Computed values

| formula | system | functional | mean bond length from Ta to the ligand's phenolic O [Å] | average Ta–O distance to the hydroxo ligands [Å] | mean Ta–O(H2O) bond length [Å] | number of hydrogen bonds donated to outer-sphere water molecules | number of hydrogen bonds accepted from outer-sphere water molecules |
|---|---|---|---|---|---|---|---|
| [Ta(C6H4O2)(OH)3(H2O)]⁰(aq) | octahedral, singlet, ligand bound by 2 phenolic O; ligand, in any protonation state: catecholate | B3LYP-D4/C-PCM with 12 explicit outer waters | 2.042 | 1.932 | 2.241 | 4 | 5 |